First-principles data

S$_{2}$Se$_{4}$Sn$_{2}$Ti (space group P$\bar{3}$m1), (0001) biaxial strain, ε$_{∥}$ = +3%, ε$_{⊥}$ = 0
functional: HSE06+D3(BJ)
calculated lowest direct band-gap energy E$_{dir}$: 0.859 eV
strain energy per atom: 19.29 meV atom⁻¹
average in-plane stress (σ$_{xx}$ + σ$_{yy}$)/2 (tensile > 0): 4.412 GPa

quicklime (space group P6$_{3}$/mmc), (0001) biaxial strain, ε = +1.5%
functional: HISS
calculated lowest direct band-gap energy E$_{dir}$: 5.798 eV
measured: unstrained CaO (NaCl structure, Fm-3m): smallest direct gap = 6.88 eV (2 K, at X)

CuAlSn2O6 (space group R3), at 4 GPa
functional: HSEsol
remark: doubtful
calculated lowest direct band-gap energy E$_{dir}$: 1.289 eV

MgSe$_{2}$Te$_{3}$Zn$_{4}$ (space group R3m), +2% axial strain in the [1$\bar{1}$00] direction
functional: HSE06
calculated lowest direct band-gap energy E$_{dir}$: 1.483 eV
strain energy per atom: 2.079 meV atom⁻¹
uniaxial stress (tension positive): 1.217 GPa

AlBN$_{2}$ (space group Cm), (100) biaxial strain, ε = -0.5%
functional: rev-vdW-DF2
calculated lowest direct band-gap energy E$_{dir}$: 3.549 eV

Mg$_{2}$SeTe (space group R3m)
functional: LDA+SOC
calculated lowest direct band-gap energy E$_{dir}$: 1.240 eV

AsCuNa$_{2}$S$_{4}$ (space group I$\bar{4}$2m)
functional: HISS
calculated lowest direct band-gap energy E$_{dir}$: 2.698 eV

SnGe5N8 (space group F-43m), +1.6% biaxial strain in the (001) plane, other dimensions held
functional: HSE06
calculated lowest direct band-gap energy E$_{dir}$: 2.694 eV

Sc3InGa2N6 (space group P3m1), on the lattice of Sc3InAl2N6
functional: evGW0@PBEsol
calculated lowest direct band-gap energy E$_{dir}$: 2.147 eV

Al$_{3}$C$_{3}$Sc (space group P6$_{3}$/mmc)
functional: r2SCAN0
calculated lowest direct band-gap energy E$_{dir}$: 3.213 eV

Mg$_{2}$N$_{4}$SiSn (space group I$\bar{4}$2m), -1.5% axial strain in the [100] direction
functional: r2SCANh
calculated lowest direct band-gap energy E$_{dir}$: 3.081 eV

AsCd$_{2}$I (space group I$\bar{4}$2d), at 1 GPa
functional: CAM-B3LYP
calculated lowest direct band-gap energy E$_{dir}$: 3.845 eV